DFT results

Formula; Case; Theory; Remark; Bond length d(F-C) [Å]; Height z (z = 0 at the top heavy atom of the adsorbate-free surface) [Å]
hydroxylated m-ZrO2(-111) at a bridging OH coverage of 4.5 nm⁻²; "F atom (bonded to C; one of 3 alike) of intact adsorbed CF3COOH, adsorbed at a surface density of 0.75 × 10¹⁴ per cm²"; r2SCAN+rVV10; "at best metastable, as a reacted form is lower; a bond of the surface opens"; 1.35; 1.7